First-principles data

crystal & symmetry & theory & density of electronic states g(E) within roughly 0.4 eV on either side of the Fermi level [states/eV per atom] & energy of mixing ΔE$_{mix}$ (reference states: TiH$_2$ and NbH$_2$, both in space group Fm-3m) [meV atom⁻¹] \\
\hline
TiNb3H8 & Pm-3m & MS2 & 0.366 & -0.819 \\